Computed values

With r²SCAN, we obtain for La-doped tetragonal (P42/nmc) Hf0.5Zr0.5O2 with La on 6.25% of cation sites and compensating vacancies on 1.56% of O sites (epitaxially strained to the (111) plane of the polar phase at 0% biaxial strain, in its own lowest-energy orientation, single Hf15Zr15La2O63 SQS) (remark: not checked against measurements; the tetragonal cell is distorted, and is tetragonal only on average) a shortest edge length of the pseudo-cubic unit cell of 5.120 Å, a middle pseudocubic lattice parameter of 5.131 Å and a max(apc, bpc, cpc) of 5.247 Å.
With transition-state theory on rev-vdW-DF2//r²SCAN+rVV10, we obtain for the reaction Ru(tmm)(CO)3 → C7H5O3Ru* + H* (by C-H scission; Ru(tmm)(CO)3 = tricarbonyl(trimethylenemethane)ruthenium) at a full inhibitor layer of 3-hexyne (bound by hexyne → C6H9* + ½ H2; 3.4 per nm²), less one molecule per cell, on bare W(110) (1.48 nm² cell, gas at 10 Pa) (remark: not checked against measurements; with estimated vibrations) an Arrhenius activation energy for reaction from the adsorbed state (250 °C) of 0.79 eV, a log10 of the rate constant from the adsorbed state in s⁻¹ at 250 °C of 5.4, a log10 of the reverse rate constant in s⁻¹ at 250 °C of 5.4 and a decadic logarithm of the reaction probability per incident molecule at 250 °C of -5.4.